- DyFe2Si2 (space group I4/mmm): r²SCAN local magnetic moment on Fe excluding 4f moments 2.60 μB, local magnetic moment on Si excluding 4f moments -0.06 μB